DFT results

crystal; case; method; remark; decadic logarithm of the molecular desorption rate constant in s⁻¹ at 150 °C
hydroxylated monoclinic HfO2(-111), with 2.3 terminal OH and 2.3 bridging OH per nm²; "tricarbonyl(trimethylenemethane)ruthenium adsorbed on a full inhibitor layer of (dimethylamino)trimethylsilane (bound by SiMe3(NMe2) + H* → SiC3H9* + C2H7N; 3.1 per nm²), 1.31 nm² cell"; transition-state theory on optB88-vdW//r2SCAN+rVV10; "not checked against measurements; with estimated vibrations"; 12.3